DFT results

compound, space group, method, total magnetic moment per atom [μB per atom]
magnesium gold oxide MgAu2O4, I4_1/a, r2SCAN+rVV10, 0.00
rubidium mercury chloride RbHgCl3, Pm-3m, r2SCAN+rVV10, 0.00
Br1 F6 K1, R-3m, PBE0, 0.00
Mg5PdO4, R-3m, PBE, 0.00
intermetallic Hf2Ti2Ag3, I4/mmm, r2SCAN, 0.00
BiPdO3, Cmcm, r2SCAN+rVV10, 0.00
Hg2 La2 O2 Te3, I-4m2, r2SCAN, 0.00
Bi1 O8 Ta1 Th1 Ti1, I-4, HSE06, 0.00